{"formula": "a shorted capacitor of wurtzite Al0.67Sc0.33N (0001) between Pt(111) electrodes", "case": "8 cation planes thick, ordered alloy with zigzag chains of the rarer cation, fcc Pt strained to fit the film, abrupt single-domain model, polarized from bottom to top, with one N moved from the film's outermost layer into the electrode at the bottom interface, one per 55 Å², neutral cell, planes counted from the interface that the polarization points away from", "xc": "r2SCAN+rVV10", "remark": "not checked against measurements; an electrode reconstructed", "plane-resolved DOS at E = EF in cation plane no. 7 [per eV per cation]": 0.010, "plane-resolved DOS at E = EF in cation plane no. 8 [per eV per cation]": 0.019}
{"formula": "shorted FeCAP made of (001)-oriented Pca21 Hf0.5Zr0.5O2 and W(110) electrodes", "case": "8 cation planes thick, ordered alloy, bcc W strained to fit the film, abrupt single-domain model, polarization counted from cubic fluorite, with Sr in place of all the outermost cations and 1 O removed for each outermost cation at its top interface, polarized away from the top interface, planes counted from the interface that the polarization points away from", "xc": "r2SCAN+rVV10", "remark": "not checked against measurements", "plane-resolved DOS at E = EF in cation plane no. 7 [per eV per cation]": 0.0083, "plane-resolved DOS at E = EF in cation plane no. 8 [per eV per cation]": 0.23}
{"formula": "shorted FeCAP made of (001)-oriented Pca21 HfO2 and W(110) electrodes", "case": "8 cation planes thick, bcc W strained to fit the film, abrupt single-domain model, polarization counted from cubic fluorite, with 1/2 O removed and 1/2 N added for each outermost cation at its top interface, polarized toward the top interface, planes counted from the interface that the polarization points away from", "xc": "r2SCAN+rVV10", "remark": "not checked against measurements", "plane-resolved DOS at E = EF in cation plane no. 7 [per eV per cation]": 0.015, "plane-resolved DOS at E = EF in cation plane no. 8 [per eV per cation]": 0.16}